Task: estimate the PET-OMat-S (machine-learned potential) result for FePt2Co (P4/mmm) (remark: without LO-TO splitting).
Answer: highest Γ-point phonon frequency 251 cm⁻¹

Task: estimate the DFT (PBEsol) result for B2 AlRu (Pm3̄m, cubic) (ε_[111] = -1%, uniaxial) (remark: without LO-TO splitting).
Answer: highest Γ-point phonon frequency 338 cm⁻¹